Simulation summary

Compound; Symmetry; System; Theory; Remark; Result
gaseous RhI2; -; name: rhodium diiodide; r2SCAN-D4//ωB97X-D3(BJ); "not checked against measurements; a ground state's spin is unsure; probably a little low, as the bonds to iodine come out too short"; electron affinity (vertical) 3.24 eV
one Ir atom on free-standing graphene with a four-atom hole (one C and its three neighbours); -; -; RPBE on r2SCAN+rVV10 geometries; the same calculation in r2SCAN+rVV10 missed its lab check; "−ΔE_ads at the most stable site, relative to the free atom 5.37 eV; ΔE_min (ref. adatom on pristine sheet) -4.72 eV"
clean (010) face of orthorhombic NiSi (Pnma, shortest axis b); -; "Cl atom (bonded to Si of the surface; one of 2 alike) of reacted SOCl2 (split into OS (on Ni and Si) and 2 × Cl (on Si)), surface coverage 0.89 nm⁻²"; r2SCAN on r2SCAN+rVV10 geometries; "the thin slab distorts; the surface is metastable, as it has a lower form; other products may be lower"; "initial-state Bader charge of Cl (no core hole) -0.73 e; Bader charge on Cl in the core-hole state, including the charge of the hole -0.07 e; Bader electron gain ΔN of the adsorbate in response to core ionization (overestimates the transferred charge) 0.44; range of initial-state Cl 2p3/2 core-level shifts among like atoms (max − min) 0.09 eV"
dissociation of adsorbed MoO₂Br into adsorbed MoOBr and O on Mo/N-terminated β-Mo₂N(001); -; -; harmonic transition-state theory on RPBE//rev-vdW-DF2; -; "log10 of the forward rate coefficient in s⁻¹ at 200 °C 2.5; log10 of the forward rate coefficient in s⁻¹ at 300 °C 4.3; log10 of the forward rate coefficient in s⁻¹ at 400 °C 5.6; log10 of the reverse rate constant in s⁻¹ at 300 °C, per site at unit coverages 7.7"
ZnS; F4̄3m, no. 216; glide on (111) with slip vector 1/6[112̄], glide set, 3% normal compression of the slip plane, enthalpy-type fault energy at the fixed normal stress this strain produces; HSE06 on r2SCAN geometries; not checked against measurements; "γus (normal relaxation only) 890 mJ/m²; generalised stacking fault energy at complete slip, with relaxation restricted to the normal direction 10.5 mJ/m²"
gas-phase dissociative electron attachment e⁻ + GeHMe3 → GeHMe2⁻ + CH3; -; -; PBE0-D3(BJ)//ωB97X-D3(BJ); not checked against measurements; thermodynamic threshold energy at 0 K 2.14 eV
*CH₃C(C)CH₃ → *CH₃C(C)CH₂ + *H over Ru(101̄5); -; -; rev-vdW-DF2; this method missed its lab check; activation energy from the adsorbed reactant 0.04 eV
Ru(EtCp)2 adsorbed on fluorinated β-Ga2O3(010), with 2.9 terminal F and 8.7 bridging F per nm²; -; coverage 0.73 per nm², intact; ωB97M-V//r2SCAN+rVV10; "not checked against measurements; the surface is metastable, as it has a lower form; a bond of the surface opens"; adsorption energy, negative when adsorption is favourable -1.79 eV
W4 adsorbed on CH₃-terminated α-cristobalite SiO₂(101) (4.9 Si-CH₃/nm²); -; non-reacted adsorption configuration; HSE06+D3(BJ)//r2SCAN+rVV10; "the same calculation in r2SCAN+rVV10 missed its lab check; a lower flat form between the capping groups may have been missed; the flat form isn't level"; energy of the heaped or upright form less the flat-lying form -0.83 eV
non-crystalline In–Ga–Zn oxide with [In]:[Ga]:[Zn] = 4:2:3; -; "In atom (bonded to 6 O; to 7 O without the defect; 3.45 Å from the defect) at an O vacancy (charge 0; the missing O was bonded to 2 In and 2 Zn; nearest metals In at 2.1 Å, Zn at 2.1 Å, Zn at 2.6 Å, In at 3.2 Å and In at 3.5 Å)"; r2SCAN meta-GGA; "not checked against measurements; a learned potential made the glass; it may ionize in a larger cell; includes a lasting rearrangement of the glass; with the core hole its sign may differ"; "initial-state In 1s binding energy relative to the average for indium in the defect-free film 0.56 eV; initial-state contribution to the In 1s binding energy shift, referenced to the same atom with no defect present -0.14 eV"
amorphous HfO₂ film surface carrying 6.7 fluorine atoms per nm²; -; reaction Hf* + F* + HCOOH(g) → Hf(HCOO)* + HF(g) at a top Hf atom (originally bonded to 5 F and 1 O), surface unit cell of 1.19 nm²; ωB97M-V//r2SCAN+rVV10; "not checked against measurements; one patch of a glass that a learned potential made; the surface is metastable, as it has a lower form"; reaction energy ΔE for taking up the ligand -0.19 eV
amorphous InGaZnO4 (cooled at 3 K/ps); -; Zn atom (bonded to 4 O at 1.91 to 1.98 Å), defect-free, quenched sample 8; HSE06 on r2SCAN geometries; "such values missed their lab check; a learned potential made the glass"; zinc-67 quadrupolar coupling C_Q 16.7 MHz